Calculated properties

## RbAlSiO4 [P63, No. 173]
GGA-PBE results
density: 3.10 g/cm3
energy relative to the most stable decomposition products: 7 meV atom⁻¹
cohesive energy: 5.80 eV/atom
lab value: RbAlSiO4 (Pna21): density 3.14 g/cm³

## Li3PS4 [P-43m]
r²SCAN+rVV10 results
density: 1.44 g/cm3
energy relative to the most stable decomposition products: 35 meV atom⁻¹
cohesive energy: 3.63 eV/atom

## NaMn2H3O [I-4m2, No. 119]
r²SCAN results
density: 3.31 g/cm3
cohesive energy: 3.08 eV/atom

## tungsten(III) chloride (WCl3) [R-3, No. 148]
r²SCAN+U+rVV10 results
density: 5.03 g/cm3

## Cs2MnBr6 [Fm-3m]
GGA-PBE results
density: 4.00 g/cm3
energy relative to the most stable decomposition products: -44 meV atom⁻¹
cohesive energy: 2.72 eV/atom

## sodium nickelate (NaNiO2) [P21/c, No. 14]
r²SCAN+U results
density: 4.80 g/cm3
energy relative to the most stable decomposition products: 8 meV atom⁻¹
lab value: NaNiO2 (monoclinic low-temperature form, C2/m): density 4.72 g/cm³

## BaCuFeS3 [C2221, No. 20]
r²SCAN results
density: 4.40 g/cm3
energy relative to the most stable decomposition products: -25 meV atom⁻¹
cohesive energy: 4.44 eV/atom

## La2AgAl2Si [C2/m, No. 12]
r²SCAN results
density: 5.98 g/cm3
cohesive energy: 4.24 eV/atom
DOS at the Fermi level: 0.542 per eV per atom

## cubic rubidium hexafluorotitanate
r²SCAN results
density: 3.51 g/cm3
energy relative to the most stable decomposition products: 19 meV atom⁻¹
cohesive energy: 4.79 eV/atom
lab value: Rb2TiF6 (P-3m1): density 3.6 g/cm³

## Li4NiN2 [Cm, No. 8]
r²SCAN results
density: 2.38 g/cm3
energy relative to the most stable decomposition products: 6 meV atom⁻¹
cohesive energy: 3.34 eV/atom

## Ni2Be2Si [I4/mmm]
r²SCAN results
density: 5.74 g/cm3
energy relative to the most stable decomposition products: 64 meV atom⁻¹
cohesive energy: 4.69 eV/atom
DOS at the Fermi level: 0.29 per eV per atom

## CuZnGeO4 [Pccm, No. 49]
r²SCAN results
density: 4.97 g/cm3
energy relative to the most stable decomposition products: 109 meV atom⁻¹
cohesive energy: 4.32 eV/atom

## NaMnGe2O6 [C2/c]
GGA-PBEsol results
density: 4.57 g/cm3

## Ca2Pt2Ag [Immm, No. 71]
r²SCAN results
density: 8.90 g/cm3
cohesive energy: 4.50 eV/atom
DOS at the Fermi level: 0.31 per eV per atom

## ordered Na1.5Li0.5O [P42/mnm, No. 136]
r²SCAN results
density: 2.09 g/cm3
cohesive energy: 3.15 eV/atom

## tetragonal caesium lead iodide
r²SCAN+rVV10 results
density: 5.01 g/cm3
energy relative to the most stable decomposition products: 37 meV atom⁻¹
cohesive energy: 2.81 eV/atom

## Tm3O4Br [Cmcm, No. 63]
GGA-PBE results
density: 8.08 g/cm3
energy relative to the most stable decomposition products: 5 meV atom⁻¹

## SrCr4O6 [P21/m, No. 11]
r²SCAN+U results
density: 4.86 g/cm3
energy relative to the most stable decomposition products: 48 meV atom⁻¹
DOS at the Fermi level: 0.03 per eV per atom

## Mn7O8 [Fm-3m, No. 225]
r²SCAN+U results
density: 5.01 g/cm3
energy relative to the most stable decomposition products: 41 meV atom⁻¹

## Ca7Sb3ON [I4mm]
r²SCAN+rVV10 results
density: 3.86 g/cm3
energy relative to the most stable decomposition products: 14 meV atom⁻¹
cohesive energy: 4.27 eV/atom

## BaCo3O6 [R-3, No. 148]
r²SCAN+U results
density: 5.32 g/cm3
energy relative to the most stable decomposition products: 8 meV atom⁻¹

## Ba3Tm2O6 [R-3m, No. 166]
r²SCAN results
density: 6.62 g/cm3
energy relative to the most stable decomposition products: 327 meV atom⁻¹

## orthorhombic distrontium silicide [Pnma, No. 62]
r²SCAN+rVV10 results
density: 3.42 g/cm3
energy relative to the most stable decomposition products: -37 meV atom⁻¹
cohesive energy: 3.38 eV/atom

## VCoNi2 [I4/mmm, No. 139]
r²SCAN results
density: 8.59 g/cm3
energy relative to the most stable decomposition products: 32 meV atom⁻¹
cohesive energy: 4.82 eV/atom

## U2Ni2Bi [P4/mbm, No. 127]
r²SCAN results
density: 12.96 g/cm3
energy relative to the most stable decomposition products: 145 meV atom⁻¹
cohesive energy: 4.69 eV/atom
DOS at the Fermi level: 0.76 per eV per atom

## SrAgAs [P63/mmc, No. 194]
r²SCAN+rVV10 results
density: 6.12 g/cm3
energy relative to the most stable decomposition products: -58 meV atom⁻¹
cohesive energy: 3.65 eV/atom

## K5IO6 [C2/m, No. 12]
r²SCAN results
density: 3.37 g/cm3
energy relative to the most stable decomposition products: -101 meV atom⁻¹
cohesive energy: 3.25 eV/atom

## SrLaCuGaO5 [Cm, No. 8]
r²SCAN results
density: 5.99 g/cm3
energy relative to the most stable decomposition products: 10 meV atom⁻¹
cohesive energy: 5.47 eV/atom

## Cl2·H2O [P21]
r²SCAN+D4 results
density: 1.77 g/cm3
energy relative to the most stable decomposition products: 32 meV atom⁻¹

## La3URu4 [I-43m, No. 217]
GGA-PBE results
density: 9.92 g/cm3
energy relative to the most stable decomposition products: 236 meV atom⁻¹
cohesive energy: 5.79 eV/atom
DOS at the Fermi level: 0.92 per eV per atom

## Pr2SnS5 [Pbam, No. 55]
r²SCAN results
density: 5.21 g/cm3
energy relative to the most stable decomposition products: -19 meV atom⁻¹
lab value: density 5.382 g/cm³ (orthorhombic, from X-ray cell)

## Li4Cr2TcO7 [P1, No. 1]
r²SCAN+rVV10 results
density: 4.70 g/cm3
cohesive energy: 5.09 eV/atom